With HISS, we obtain for an Ag interstitial (Ag(i)) in alpha-quartz SiO2 (space group No. 154) (net spin moment: 1 μB for charge 0, 0 μB for charge -1, metastable defect configuration for charge 0) (remark: one charge is never the lowest (negative U); such values missed their lab check) a vertical optical emission energy, conduction band to defect, charge 0 before capture of 2.99 eV, a vertical photoionization energy for electron emission from charge state -1 of 5.45 eV, a vertical optical emission energy, defect to valence band, charge -1 before capture of 3.52 eV and an E_abs for hole photoemission to the valence band from q = 0 (vertical) of 5.99 eV. With HISS, we obtain for P on O's site in monoclinic HfO2 (space group P21/c) (on the O site with 3 Hf neighbours at a mean 2.08 Å, net spin 1 μB at charge +2 and 0 μB at charge +1, in a metastable form at charge +1) (remark: it has rearranged away from the named sites; one charge is never the lowest (negative U); the host also self-traps holes; such values missed their lab check) a vertical optical emission energy, defect to valence band, charge +1 before capture of 2.17 eV and an E_abs for hole photoemission to the valence band from q = +2 (vertical) of 4.26 eV.